DFT results

r2SCAN+rVV10 with HSE06 band edges run on I222 Ag2BaSnS4(001) on top of Fm-3m PbSe(100) finished: valence offset (film less substrate) = -0.45 eV
r2SCAN+rVV10 with HSE06 band edges run on Fm-3m Th(111)/P6_3/mmc WS2(0001) Schottky contact (remark: this method failed a lab check: a barrier's change between two metals on one substrate) finished: electron barrier = 0.55 eV, hole barrier = 0.96 eV
r2SCAN+rVV10 run on I-42d AgGaTe2(103) on I-42d AgInSe2(103), fit 3 (remark: not checked against measurements) finished: valence offset (film less substrate) = 0.46 eV, conduction offset (film less substrate) = 0.74 eV
dielectric-dependent PBE0 run on 4H-SiC covered by amorphous Al0.7B0.3O1.5 (remark: a learned potential made the glass) finished: theoretical insulator gap = 8.161 eV
r2SCAN+rVV10 with HSE06 band edges run on I4_1/amd SrCu2O2(100) on top of F-43m BeTe(110) finished: valence offset (film less substrate) = 0.44 eV, conduction offset (film less substrate) = 1.15 eV
r2SCAN+rVV10 with HSE06 band edges run on P4/nmm BaZrN2(001) on top of P-42m AgIn5Se8(001) finished: valence offset (film less substrate) = 1.27 eV, conduction offset (film less substrate) = 2.07 eV
r2SCAN+rVV10 run on R-3c IrF3(01-12) on a C2/c Ta2O5(100) substrate finished: work of separation = 1.55 J/m², shortest distance across = 1.99 Å, interface dipole = 1.45 eV
r2SCAN+rVV10 run on interface between Bi(0001) and Pt2Si(100) finished: work of separation = 1.22 J/m², work of adhesion (at most twice the metal's surface energy) = 0.62 J/m², contact angle = 0 degrees, spacing = 2.59 Å